DFT results

| formula | space group | case | method | result |
|---|---|---|---|---|
| Ta6Al7 intermetallic | R-3m | - | PBEsol | electronic density of states near the Fermi level (within about 0.4 eV) 0.585 states/eV per atom; Hill shear modulus 99.13 GPa; modulus of elasticity (Hill average) 248.6 GPa; c11 315.2 GPa; c12 96.67 GPa; c13 93.39 GPa |
| 1T-SiTe2 | - | lead incorporated on the silicon sublattice, 1-in-9 replacement | rSCAN | electronic density of states near the Fermi level (within about 0.4 eV) 0.411 states/eV per atom |